Computed values

r2SCAN+rVV10 predicts that Ni2GeSe4 [P-4m2] has a V/N of 21 Å³/atom.
r²SCAN gives LiIr₂O₆ [No. 15] a highest magnetic moment on any atom of 0.27 μ_B, a μ_0M_s of 0.10 T, an absolute value of the spin polarization at EF of 5 % and a ferromagnetic stabilization energy relative to the lowest competing magnetic order of 15 meV per magnetic atom.